| Compound | Space group | System | Theory | Remark | Result |
|---|---|---|---|---|---|
| AgNaS3Si | P2_1 | no spin | r2SCAN+rVV10 | - | ΔHf -0.8 eV per atom |
| ZnBe4Te5 | I-4 | neutral Te vacancy | HSE06 | - | total magnetic moment change ΔM upon vacancy formation 0.00 μ_B |
| Hg3Zn3Se4S2 | I-42d | (110) surface | r2SCAN+rVV10 | - | specific surface energy 0.4 J/m² |
| Gd2I5K2NO3Y2 | C2/m | - | HSEsol | - | ΔHf -2.4 eV per atom |
| AlLa2O6Rh | P2_1/c | - | r2SCAN | - | bulk modulus 191 GPa |
| BiCl4Fe | P4/nnc | - | r2SCAN | - | ΔHf -1.0 eV per atom |
| AsBr8Cl24I12Sb3 | P-1 | - | rev-vdW-DF2 | - | volume per atom 33 Å3/atom |
| Bi4Co6O19 | I23 | - | r2SCAN | - | maximum on-site magnetic moment 0.76 μ_B; volume magnetization μ0M 0.30 T; absolute value of the spin polarization at EF 100 %; ferromagnetic stabilization energy relative to the lowest competing magnetic order 21 meV per magnetic atom |
| NaSiB3O7 | P21 | - | r2SCAN+rVV10 | - | magnetic moment per atom 0.0 μ_B/atom |
| Ge3In2O12Sr3 garnet (100) | - | - | r2SCAN+rVV10 | may be polar | specific surface energy 1.6 J/m² |
| CaNi3O6 | R-3 | - | r2SCAN+U | - | maximum on-site magnetic moment 1.67 μ_B; volume magnetization μ0M 0.00 T; ferromagnetic stabilization energy relative to the lowest competing magnetic order -4 meV per magnetic atom |
| Cl8CuLi7 | Fm-3m | - | r2SCAN | - | self-trapping energy of the hole polaron 0.76 eV; hole polaron level depth (ε_pol − E_VBM) 1.67 eV |
| Ti3Ge2C2 | P-3m1 | - | r2SCAN | - | volumetric mass density 5.61 g/cc; E_coh 6.05 eV per atom; DOS(EF) 0.241 per eV per atom |
| AgCs2F3H2I2 (15-1) | C2 | - | r2SCAN+rVV10 | - | specific surface energy 0.2 J/m² |
| ordered NaBa1.5Ca2.5B3N6 (010) | P2/m | - | r2SCAN | - | specific surface energy 1.0 J/m² |
| BeGe20Si10N40 | Pm | - | r2SCAN | - | ΔHf -0.5 eV per atom |
| H3NSe2Zn2 | Pmn2_1 | - | r2SCAN+rVV10 | - | magnetic moment per atom 0.0 μ_B/atom |
| mercury titanate | P2_1/c | O monovacancy (V_O) | r2SCAN, against HSE06's band edges | - | donor transition level below the conduction band minimum 1.82 eV; trap depth of the deepest defect level, relative to the nearest band edge 1.72 eV |
| Sr2ThO4 | Pbam | (010) surface | r2SCAN | - | non-dissociative H2 adsorption energy with the r2SCAN functional -0.13 eV |
| Lu2Hf2ZrC2N3 | I4/mmm | (001) surface, slab: large | r2SCAN | - | E_ads of CO (r2SCAN) -1.08 eV |
| AlAs2CaNa | Cmc2_1 | - | r2SCAN+rVV10 | - | calculated direct band gap 1.51 eV |
| BaIr5Al5 | P4/nmm | - | r2SCAN+rVV10 | - | ΔHf -0.9 eV per atom |
| Cs2Na10Pt13Cu10 | C2/m | - | r2SCAN | - | ΔHf -0.2 eV per atom |
| AuCs2F | Pnma | - | HSE06 | - | calculated direct band gap 3.49 eV |
| Sc3Si4W2 | Pnma | - | r2SCAN | - | volume per atom 16 Å3/atom |
| F8Mo9O23 | P1 | - | r2SCAN+U+rVV10 | - | calculated energy band gap 2.2 eV |
| O6Te2Zr | P2_1 | - | HSE06 | - | calculated energy band gap 5.2 eV |
| BaO7W2 | P-3 | - | r2SCAN+rVV10 | - | bulk modulus 84 GPa |
| B20Hf8Mo4ScSn3 | P-3m1 | - | r2SCAN | - | volumetric mass density 9.77 g/cc; decomposition energy (negative if stable) 74 meV per atom; E_coh 6.66 eV per atom; DOS(EF) 0.24 per eV per atom |
| GePa3 | I-42m | - | r2SCAN | - | volume per atom 24 Å3/atom |
| Cs3TaTe4 | Pnma | (111) surface | r2SCAN+rVV10 | - | specific surface energy 0.2 J/m² |
| MnFe5Co6 | Immm | - | r2SCAN | - | RMS Fermi velocity vF,rms 8.79 10⁵ m/s; plasma frequency for light polarized along a 5.80 eV; ħω_p,b 5.55 eV; c-axis plasma frequency 5.78 eV |